DFT results

* C$_{10}$H$_{20}$Cl$_{2}$N$_{2}$O$_{2}$Si$_{2}$ (#14): r2SCAN+rVV10 splitting of the top two valence bands 0.00 eV
* Sc$_{3}$Cu$_{3}$Sb$_{4}$ (#220): r2SCAN splitting of the top two valence bands 0.00 eV
* C$_{12}$H$_{10}$Br$_{4}$ (#2): r2SCAN+rVV10 splitting of the top two valence bands 0.09 eV
* hafnium sulfate (#62): r2SCAN splitting of the top two valence bands 0.00 eV
* C$_{10}$H$_{9}$BrN$_{4}$OS (#2): r2SCAN+rVV10 splitting of the top two valence bands 0.06 eV
* C$_{28}$H$_{26}$N$_{4}$S$_{4}$ (#2): r2SCAN+rVV10 splitting of the top two valence bands 0.39 eV
* Ra2AsBr (#166): r2SCAN+rVV10 splitting of the top two valence bands 0.00 eV
* RbK2Rh3F12 (rubidium potassium rhodium fluoride) (#166): r2SCAN splitting of the top two valence bands 0.00 eV
* LaVON$_{2}$ (#1): r2SCAN splitting of the top two valence bands 0.21 eV
* Tl3TiCl7 (Cm): r2SCAN+rVV10 splitting of the top two valence bands 0.30 eV
* BaNbO$_{2}$(AsO$_{4}$) (#14): r2SCAN splitting of the top two valence bands 0.00 eV
* SnP2O7 (P-1): r2SCAN splitting of the top two valence bands 0.02 eV